First-principles data

crystal; symmetry; system; functional; remark; formation energy with the Fermi level at midgap [eV]
spinel Mg2GeO4; -; Mg self-interstitial (Mg_i), under the most favorable growth conditions for the defect; r²SCAN with HSE06 band edges; further charges may be stable; 3.83
HgCdS2; Pna21; S on Hg's site, in the growth that favours it most; r²SCAN+rVV10 with HSE06 band edges; -; 1.72
MgCd3Te4 (magnesium cadmium telluride); P-43m, cubic; In substituting for Cd (In_Cd), under the most favorable growth conditions for the defect; r²SCAN+rVV10 with HSE06 band edges; further charges may be stable; 0.07
beta-Si3N4; -; Na substituting for Si (Na_Si), under the most favorable growth conditions for the defect; r²SCAN with HSE06 band edges; -; 5.60
ZnZrNb2O8 (zinc zirconium niobium oxide); P2, monoclinic; Al substituting for Zr (Al_Zr), under the most favorable growth conditions for the defect; r²SCAN with HSE06 band edges; further charges may be stable; 0.37
CaTiTeO6; P312; Ca on Ti's site, in the growth that favours it most; r²SCAN with HSE06 band edges; further charges may be stable; 4.19
BaZn3Sn4O12 (barium zinc tin oxide); Im-3, cubic; H in an interstitial position (H_i), under the most favorable growth conditions for the defect; r²SCAN with HSE06 band edges; -; -0.42
As1 Cs1 O4 Pb1; P2_1/m, monoclinic; F substituting for O (F_O), 2e position (0.91, 0.25, 0.69), grown under conditions most conducive to this defect; r²SCAN with HSE06 band edges; -; 0.94
In4Se3 (indium selenide); Pnnm, orthorhombic; As substituting for Se (As_Se), at (0.35, 0.1, 0), Wyckoff 4g, synthesis conditions most conducive to this defect; r²SCAN+rVV10 with HSE06 band edges; -; 0.54
zinc blende GaSb; -; Sb self-interstitial (Sb_i), under the most favorable growth conditions for the defect; r²SCAN+rVV10 with HSE06 band edges; -; 3.46
Cd1 Mo1 O6 Te1; P-42_1m, tetragonal; Tm substituting for Cd (Tm_Cd), under the most favorable growth conditions for the defect; r²SCAN+rVV10 with HSE06 band edges; further charges may be stable; -0.41
KNaLaNbO5; P4/nmm; Pm on Na's site, in the growth that favours it most; r²SCAN with HSE06 band edges; -; -1.76